First-principles data

1. Cs2ZnBe2Te4 [Ibam]: r2SCAN+rVV10 E_f -0.8 eV per atom
2. crednerite CuMnO2: DFT-r2SCAN net magnetization 0.0 μ_B/atom
3. V2Ru [I4/mmm]: DFT-r2SCAN mass density 8.52 g/cc, energy of cohesion 5.59 eV per atom, DOS(EF) 0.673 per eV per atom
4. CsHf15N18 [P-62m]: r2SCAN+rVV10 net magnetization 0.0 μ_B/atom
5. TbVSi [P4/nmm]: DFT-r2SCAN average volume per atom 19 A^3/atom
6. Sr2ZnSnN2 [P4mm]: DFT-r2SCAN average volume per atom 19 A^3/atom
7. MnFeSnSb2(PO4)6 [R3]: r2SCAN+U mass density 3.85 g/cc, ΔE vs. competing phases 40 meV atom⁻¹
8. DyFeSi [P4/nmm]: DFT-r2SCAN (remark: 4f moments left out) maximum on-site magnetic moment 2.34 μ_B, Js 0.00 T, modulus of the electron spin polarization P(EF) 0.00 %, energy gain of the FM state over the most stable alternative spin configuration -18 meV per magnetic atom [measured: saturation moment per atom 1.73 μB (PbFCl type)]